First-principles data

compound & space group & functional & result \\
\hline
NiTiZn$_{2}$ & F$\bar{4}$3m & r2SCAN meta-GGA & average QTAIM charge of Ti 1.31 e; average QTAIM charge of Ni -0.88 e; average QTAIM charge of Zn -0.21 e \\
Sc3IrB7 & Cmcm & r2SCAN meta-GGA & average QTAIM charge of Sc 1.57 e; average QTAIM charge of Ir -0.45 e; average QTAIM charge of B -0.61 e \\
AuNb$_{3}$Ta$_{4}$ & Pmmm & r2SCAN meta-GGA & average QTAIM charge of Ta 0.28 e; average QTAIM charge of Nb 0.14 e; average QTAIM charge of Au -1.55 e \\
ReTc & P-6m2 & r2SCAN meta-GGA & average QTAIM charge of Re -0.05 e; average QTAIM charge of Tc 0.05 e \\
Mn3PdP2 & Pmc21 & r2SCAN meta-GGA & average QTAIM charge of Mn 0.87 e; average QTAIM charge of Pd -0.40 e; average QTAIM charge of P -1.10 e \\
FeGa$_{5}$Ru$_{6}$ & Cmmm & r2SCAN meta-GGA & average QTAIM charge of Fe 0.61 e; average QTAIM charge of Ru -0.55 e; average QTAIM charge of Ga 0.53 e \\
pyrochlore In$_{2}$O$_{7}$Si$_{2}$ & - & r2SCAN meta-GGA & average QTAIM charge of In 2.03 e; average QTAIM charge of Si 3.33 e; average QTAIM charge of O -1.53 e \\
Fe2Ga & P-62m & r2SCAN meta-GGA & average QTAIM charge of Fe 0.07 e; average QTAIM charge of Ga -0.15 e \\
GaLa$_{2}$P$_{3}$Rh$_{4}$ & P$\bar{4}$m2 & r2SCAN meta-GGA & average QTAIM charge of La 1.58 e; average QTAIM charge of Rh -0.51 e; average QTAIM charge of Ga 0.39 e; average QTAIM charge of P -0.51 e \\
CrLi$_{4}$O$_{6}$Sb & C2 & r2SCAN+U & average QTAIM charge of Li 0.90 e; average QTAIM charge of Cr 1.83 e; average QTAIM charge of Sb 3.00 e; average QTAIM charge of O -1.41 e \\
BaPd3Cu2 & P6/mmm & r2SCAN meta-GGA & average QTAIM charge of Ba 1.29 e; average QTAIM charge of Pd -0.46 e; average QTAIM charge of Cu 0.05 e \\
Ba$_{5}$NO$_{18}$Re$_{3}$ & P6$_{3}$cm & r2SCAN meta-GGA & average QTAIM charge of Ba 1.68 e; average QTAIM charge of Re 2.98 e; average QTAIM charge of N 0.86 e; average QTAIM charge of O -1.01 e \\